C4 O3 Zr8 (C2/m) was studied in r²SCAN, where its elastic tensor component C44 equals 121 GPa, its elastic tensor component C55 equals 118 GPa, its elastic tensor component C66 equals 106 GPa, its elastic tensor component C15 equals 6.1 GPa, its elastic tensor component C25 equals -0.7 GPa and its elastic tensor component C35 equals 3.5 GPa.

Within r²SCAN, C3 Ta4 (C2/m) is found to have an elastic tensor component C44 of 176 GPa, an elastic tensor component C55 of 146 GPa, an elastic tensor component C66 of 146 GPa, an elastic tensor component C15 of -19.4 GPa, an elastic tensor component C25 of 28.6 GPa and an elastic tensor component C35 of -15.7 GPa.

Ca2 Ir3 Ta1 (P6₃/mmc) was studied in r²SCAN, where its elastic tensor component C11 equals 265 GPa, its elastic tensor component C12 equals 91.8 GPa, its elastic tensor component C13 equals 119 GPa, its elastic tensor component C33 equals 264 GPa and its elastic tensor component C44 equals 41.1 GPa.

Within r²SCAN, Ba2 O21 Se2 Ta6 (C2/m) is found to have an elastic tensor component C46 of 16.0 GPa.